Simulation summary

PBEsol predicts that Nb8MoRh7 in I4mm, no. 107 (intermediate pair configuration) has a shortest Mo···Mo pair distance d_min of 3.296 Å.